Calculated properties

Crystal, Case, Functional, Remark, Result
amorphous In-Ga-Zn oxide (In:Ga:Zn = 3:1:1), "In atom (neighbours O at 2.08, 2.20, 2.22, 2.25 and 2.46 Å; H at 1.79 Å; nearest metal Zn at 2.87 Å; 1.79 Å from the defect) at interstitial H (charge -1; as H on metal; nearest metals In at 1.8 Å, Zn at 1.9 Å, Ga at 2.7 Å, In at 2.9 Å and In at 3.3 Å)", LAK on r2SCAN geometries, "such values missed their lab check, which had only other elements; a learned potential made the glass; usually not the lowest form at this charge", ¹¹⁵In NMR quadrupolar coupling parameter C_Q -340 MHz; asymmetry parameter η of the electric field gradient tensor 0.64
amorphous InGaZnO4 (cooled at 3 K/ps), "In atom (with a share of the trapped electrons; neighbours O at 2.09, 2.18, 2.24 and 2.26 Å; nearest metal Zn at 2.82 Å; 4.88 Å from the defect) at interstitial H (charge -1; as a hydroxyl; nearest metals Ga at 2.4 Å, Ga at 2.5 Å, Zn at 2.5 Å, Ga at 2.8 Å and In at 2.8 Å)", HSE06 on r2SCAN geometries, "such values missed their lab check, which had only other elements; a learned potential made the glass; the structure isn't a minimum in HSE06; metals trap two of the electrons, and in HSE06 such forms are almost never as stable as charge +1; includes a lasting rearrangement of the glass", ¹¹⁵In NMR quadrupolar coupling parameter C_Q 153 MHz; asymmetry parameter η of the electric field gradient tensor 0.74
amorphous In-Ga mixed oxide with a molar In-to-Ga ratio of 1:1, "In atom (bonded to 5 O at 2.05 to 2.19 Å) (the lower in coupling of 2 such), defect-free, quenched sample 3", LAK on r2SCAN geometries, "such values missed their lab check, which had only other elements; a learned potential made the glass", ¹¹⁵In NMR quadrupolar coupling parameter C_Q -200 MHz
"In-Ga-Zn oxide (amorphous, 1:3:2 metal atomic ratio)", "In atom (bonded to 6 O at 2.09 to 2.43 Å), defect-free, quenched sample 2", HSE06 on r2SCAN geometries, "such values missed their lab check, which had only other elements; a learned potential made the glass", ¹¹⁵In NMR quadrupolar coupling parameter C_Q -204 MHz
amorphous In-Zn oxide (In:Zn = 1:1), "In atom (bonded to 5 O and 1 H; to 5 O without the defect; 1.96 Å from the defect) at interstitial H (charge -1; as H on metal; nearest metals In at 2.0 Å, In at 2.0 Å, Zn at 2.8 Å, In at 2.9 Å and In at 3.8 Å)", r2SCAN meta-GGA, "such values missed their lab check, which had only other elements; a learned potential made the glass; usually not the lowest form at this charge", ¹¹⁵In NMR quadrupolar coupling parameter C_Q 236 MHz; asymmetry parameter η of the electric field gradient tensor 0.77
"In-Ga-Zn oxide (amorphous, 10:1:1 metal atomic ratio)", "In atom (bonded to 5 O; to 6 O without the defect; 2.53 Å from the defect) at interstitial H (charge -1; as a hydroxyl; nearest metals In at 2.5 Å, In at 2.8 Å, In at 2.8 Å, Ga at 2.8 Å and Zn at 2.9 Å)", LAK on r2SCAN geometries, "such values missed their lab check, which had only other elements; a learned potential made the glass; it may ionize in a larger cell; metals trap two of the electrons, and in HSE06 such forms are almost never as stable as charge +1; includes a lasting rearrangement of the glass; the sign means little, as η is near 1", ¹¹⁵In NMR quadrupolar coupling parameter C_Q -273 MHz
"In-Ga-Zn oxide (amorphous, 5:1:3 metal atomic ratio)", "In atom (bonded to 5 O at 2.08 to 2.13 Å), defect-free, quenched sample 4", LAK on r2SCAN geometries, "such values missed their lab check, which had only other elements; a learned potential made the glass", ¹¹⁵In NMR quadrupolar coupling parameter C_Q 171 MHz
"In-Ga-Zn oxide (amorphous, 4:1:1 metal atomic ratio)", "In atom (bonded to 5 O; to 6 O without the defect; 4.00 Å from the defect) at an O vacancy (charge +2; the missing O was bonded to 2 In and 1 Ga; nearest metals In at 2.1 Å, In at 2.2 Å, Ga at 2.2 Å, In at 3.2 Å and In at 3.9 Å)", r2SCAN meta-GGA, "such values missed their lab check, which had only other elements; a learned potential made the glass", ¹¹⁵In NMR quadrupolar coupling parameter C_Q 152 MHz; asymmetry parameter η of the electric field gradient tensor 0.28
amorphous In-Ga-Zn oxide (In:Ga:Zn = 2:1:1), "In atom (bonded to 6 O at 2.07 to 2.54 Å), defect-free, quenched sample 3", LAK on r2SCAN geometries, "such values missed their lab check, which had only other elements; a learned potential made the glass", ¹¹⁵In NMR quadrupolar coupling parameter C_Q -300 MHz
amorphous In-Ga oxide (In:Ga = 3:1), "In atom (with a share of the trapped electrons; neighbours O at 2.12, 2.16, 2.17, 2.20 and 2.47 Å; nearest metal Ga at 2.77 Å; 3.69 Å from the defect) at an O vacancy holding one H (charge -1; as H on metal; the missing O was bonded to 3 In and 1 Ga; nearest metals In at 2.1 Å, Ga at 2.2 Å, In at 2.5 Å, In at 2.7 Å and In at 3.7 Å)", HSE06 on r2SCAN geometries, "such values missed their lab check, which had only other elements; a learned potential made the glass; it may ionize in a larger cell; metals trap two of the electrons, and in HSE06 such forms are almost never as stable as charge +1", ¹¹⁵In NMR quadrupolar coupling parameter C_Q 189 MHz; asymmetry parameter η of the electric field gradient tensor 0.64
amorphous In-Ga-Zn oxide (In:Ga:Zn = 2:1:3), "In atom (bonded to 6 O at 2.06 to 2.38 Å), defect-free, quenched sample 2", LAK on r2SCAN geometries, "such values missed their lab check, which had only other elements; a learned potential made the glass; the sign means little, as η is near 1", ¹¹⁵In NMR quadrupolar coupling parameter C_Q -291 MHz
amorphous In-Ga-Zn oxide (In:Ga:Zn = 1:1:4), "In atom (bonded to 5 O; 3.62 Å from the defect) at interstitial H (charge -1; as a hydroxyl; nearest metals Zn at 2.3 Å, In at 2.6 Å, Ga at 2.7 Å, In at 2.8 Å and Ga at 2.8 Å)", r2SCAN meta-GGA, "such values missed their lab check, which had only other elements; a learned potential made the glass; it may ionize in a larger cell; metals trap two of the electrons, and in HSE06 such forms are almost never as stable as charge +1", ¹¹⁵In NMR quadrupolar coupling parameter C_Q 230 MHz; asymmetry parameter η of the electric field gradient tensor 0.13
"In-Ga-Zn oxide (amorphous, 3:1:2 metal atomic ratio)", "In atom (bonded to 5 O at 2.11 to 2.29 Å), defect-free, quenched sample 3", r2SCAN with semicore states, "such values missed their lab check, which had only other elements; a learned potential made the glass", ¹¹⁵In NMR quadrupolar coupling parameter C_Q 173 MHz
"In-Ga-Zn oxide (amorphous, 2:2:1 metal atomic ratio)", "In atom (bonded to 6 O at 2.04 to 2.50 Å), defect-free, quenched sample 8", r2SCAN meta-GGA, "such values missed their lab check, which had only other elements; a learned potential made the glass", ¹¹⁵In NMR quadrupolar coupling parameter C_Q -291 MHz; asymmetry parameter η of the electric field gradient tensor 0.55
amorphous In-Ga mixed oxide with a molar In-to-Ga ratio of 1:2, "In atom (bonded to 6 O; 3.98 Å from the defect) at interstitial H (charge +1; as a hydroxyl; nearest metals Ga at 2.3 Å, In at 2.5 Å, Ga at 2.7 Å, Ga at 2.8 Å and In at 3.1 Å)", HSE06 on r2SCAN geometries, "such values missed their lab check, which had only other elements; a learned potential made the glass", ¹¹⁵In NMR quadrupolar coupling parameter C_Q -377 MHz
amorphous In-Ga-Zn oxide (In:Ga:Zn = 5:1:6), "In atom (bonded to 5 O; 2.72 Å from the defect) at interstitial H (charge +1; as a hydroxyl; nearest metals Zn at 2.5 Å, In at 2.6 Å, In at 2.7 Å, In at 3.1 Å and Ga at 3.2 Å)", LAK on r2SCAN geometries, "such values missed their lab check, which had only other elements; a learned potential made the glass", ¹¹⁵In NMR quadrupolar coupling parameter C_Q -195 MHz
amorphous In-Ga-Zn oxide (In:Ga:Zn = 2:3:1), "In atom (bonded to 6 O; 2.69 Å from the defect) at interstitial H (charge +1; as a hydroxyl; nearest metals In at 2.7 Å, In at 2.8 Å, In at 2.9 Å, In at 2.9 Å and In at 3.0 Å)", LAK on r2SCAN geometries, "such values missed their lab check, which had only other elements; a learned potential made the glass", ¹¹⁵In NMR quadrupolar coupling parameter C_Q -149 MHz
In₂O₃ with an amorphous structure, "In atom (bonded to 5 O at 2.07 to 2.33 Å), defect-free, quenched sample 1", LAK on r2SCAN geometries, "such values missed their lab check, which had only other elements; a learned potential made the glass", ¹¹⁵In NMR quadrupolar coupling parameter C_Q -244 MHz
amorphous In-Ga-Zn oxide (In:Ga:Zn = 1:2:1), "In atom (bonded to 5 O; 2.87 Å from the defect) at an O vacancy holding one H (charge +1; as H on metal; the missing O was bonded to 1 In and 2 Ga; nearest metals Ga at 1.9 Å, In at 2.0 Å, Ga at 2.9 Å, In at 3.1 Å and Zn at 3.3 Å)", HSE06 on r2SCAN geometries, "such values missed their lab check, which had only other elements; a learned potential made the glass; includes a lasting rearrangement of the glass", ¹¹⁵In NMR quadrupolar coupling parameter C_Q 221 MHz
amorphous In-Ga-Zn oxide (In:Ga:Zn = 4:2:3), "In atom (bonded to 6 O and 1 H; to 6 O without the defect; 2.30 Å from the defect) at an O vacancy holding one H (charge -1; as H on metal; the missing O was bonded to 3 In; nearest metals In at 1.7 Å, In at 2.1 Å, In at 2.3 Å, Ga at 3.0 Å and Zn at 3.1 Å)", LAK on r2SCAN geometries, "such values missed their lab check, which had only other elements; a learned potential made the glass; it may ionize in a larger cell; metals trap two of the electrons, and in HSE06 such forms are almost never as stable as charge +1", ¹¹⁵In NMR quadrupolar coupling parameter C_Q -194 MHz
amorphous In-Zn mixed oxide with a molar In-to-Zn ratio of 5:1, "In atom (bonded to 6 O at 2.12 to 2.53 Å), defect-free, quenched sample 1", r2SCAN meta-GGA, "such values missed their lab check, which had only other elements; a learned potential made the glass", ¹¹⁵In NMR quadrupolar coupling parameter C_Q 273 MHz; asymmetry parameter η of the electric field gradient tensor 0.26
"In-Ga-Zn oxide (amorphous, 1:1:2 metal atomic ratio)", "In atom (bonded to 4 O and 1 H; to 5 O without the defect; 1.90 Å from the defect) at an O vacancy holding two H (charge +2; as one H on metal and a hydroxyl; the missing O was bonded to 1 In and 3 Zn; nearest metals Zn at 2.0 Å, Zn at 2.0 Å, In at 2.1 Å, Zn at 2.4 Å and Zn at 3.6 Å)", r2SCAN meta-GGA, "such values missed their lab check, which had only other elements; a learned potential made the glass", ¹¹⁵In NMR quadrupolar coupling parameter C_Q 192 MHz; asymmetry parameter η of the electric field gradient tensor 0.64